Calculated properties

- Nb1 Ni1 [Pm-3m]: PBEsol density 8.952 g/cm³, mean distance to the nearest neighbour 2.634 Å, lattice constant a 3.041 Å, mean distance from the Nb site to its 8 nearest neighbours 2.634 Å
- In1 Rh2 V2 [I4/mmm]: r²SCAN density of states within about 0.2 eV of the Fermi level 0.700 states/eV per atom
- Co2 Cu1 Pd2 [I4mm]: PBEsol volume 12.3 Å³ per atom
- HfZrTi6N8 [Fmmm]: SevenNet-0 (machine-learned potential) energy of formation -1.77 eV per atom
- Al1 N4 Sc2 Y1 [C2/m], biaxially strained by +1% in the (010) plane: r²SCAN longest distance from Sc to its first shell of neighbours 2.404 Å, strain normal to the (010) plane -0.465 %
- Ca1 Mg1 Rb2 Sb2 [P-4m2]: vdW-DF3-opt2 (remark: doubtful) hole mass (harmonic mean over directions) 0.851 m_e
- Sn3 Te8 Zr1 [Cm]: rev-vdW-DF2 density of states within about 0.4 eV of the Fermi level 0.593 states/eV per atom
- Ag2 Cu1 N1 Te4 [I-42m]: PBEsol volume 25.0 Å³ per atom
- Mo2 W3 [Fmmm], +1.5% strain applied along the [001] axis: MS2 theoretical band gap 0.00 eV
- P1 S3 Sn1 [R-3]: r²SCAN+rVV10 hole mass (harmonic mean over directions) 0.683 m_e
- Ag1 I1 Sr1 Te1 [P4/nmm]: TPSS mean electron mass 0.26 electron masses
- F6 Rh1 Tl2 [Fm-3m]: r²SCAN volume 16.9 Å³ per atom
- InGa4PSb4 [I-4], on the lattice of InAl4PSb4: r²SCAN0 theoretical band gap 1.56 eV
- Cr2GeN [P63/mmc], on the lattice of Ti2GeN: PBEsol density of states within about 0.2 eV of the Fermi level 0.934 states/eV per atom, spin polarisation near the Fermi level -19.07 %, largest spin moment on one atom 0.845 μB
- Cu2 Ga1 In1 O4 [P-6m2]: r²SCAN+D3(BJ)-ATM lowest optical phonon at the zone centre (negative if imaginary) 26.63 cm⁻¹, mean electronic relative permittivity 5.231, long-wavelength refractive index (mean over directions) 2.287
- niobium monoboride (NbB) [Pnma]: HSE06 energy of formation -0.93 eV per atom